Computed values

compound; symmetry; system; method; result
GeMo2N4; Cm; -; DFT (r2SCAN); E_f -0.41 eV per atom
V2Fe4Si5; Ibam; double counting: fixed, kelvin: 600; PBEsol+DMFT at 600 K with a fixed double counting; magnetic-ion contribution to the states at the poorer edge of the DMFT gap (0 if there is no gap or a wide band sets it) 0.00 %
orthorhombic NiCoMnO₅(OH); Pmn2₁; -; DFT (r2SCAN); E_f -1.33 eV per atom
Ga2AlB3; P-3m1; -; DFT (r2SCAN); volume per atom 11.3 Å³ per atom